DFT results

Q: What does r²SCAN+rVV10 give for the reaction O-H* + Hf(NMe2)4 → O-Hf(NMe2)3* + HNMe2 (Hf(NMe2)4 = tetrakis(dimethylamido)hafnium) at a full inhibitor layer of (dimethylamino)trimethylsilane (bound by SiMe3(NMe2) + H* → SiC3H9* + C2H7N; 2.5 per nm²), less one molecule per cell, on amorphous Si2N2O with surface coverages of 1.7 nm⁻² for NH2, 3.4 nm⁻² for OH and 3.4 nm⁻² for NH (slab cell with a surface area of 1.18 nm²) (remark: one patch of a glass that a learned potential made; the slab has a lower form)?
A: The Bader charge of the reacting O atom at the transition state is -1.52 e, the Bader charge of the reacting H atom at the transition state is 0.58 e, the Bader charge of the reacting Hf atom at the transition state is 2.45 e and the Bader charge of the reacting N atom at the transition state is -1.26 e.